Simulation summary

The (11-20) face of Ga4P2AsSb (No. 160) (10.2-Å-thick slab) was studied in MACE-MPA-0 (machine-learned potential), where its surface formation energy equals 0.51 J m⁻². A slab model of the (0001) surface of Ir2Ni (slab thickness ca. 13 Å, Miller indices {111} in the underlying cubic lattice, Ru substitution at the outermost Ir positions) was studied in RPBE (remark: doubtful), where its vacuum work function equals 5.07 eV. Within PET-OMat-S (machine-learned potential), CdSnTe3 (No. 160) is found to have a volume of 30.8 Å^3/atom. A neutral Ta vacancy in TaC (P63/mmc) (32-atom cell) was studied in GGA-PBE, where its average DOS within approximately ±0.4 eV of the Fermi level equals 0.347 states/eV per atom. Within GGA-PBE, the (001) face of nickelous oxide (No. 225) (6.3-Å-thick slab) (remark: not the ground state) is found to have an average nearest-neighbor distance of 2.074 Å, a vertical distance between the film's topmost and bottommost nuclei of 4.233 Å and a shortest interatomic distance of 2.041 Å. A (110) film of MgZnO2 (about 8 Å thick ({100} on the underlying cubic axes), with Sn for the outermost Zn) was studied in GGA-PBEsol, where its electron affinity (EA) equals 2.82 eV. Within GGA-PBEsol, a neutral missing In atom (site 2 of 2) in Sc4In2AlN7 (No. 160) (supercell size: 42 atoms, reference: pure elements) (remark: doubtful: it includes the strain energy of another functional's geometry) is found to have an energy of formation of 4.59 eV. Within r²SCAN, HfWO4 (No. 2) is found to have an average DOS within approximately ±0.4 eV of the Fermi level of 0.443 states/eV per atom.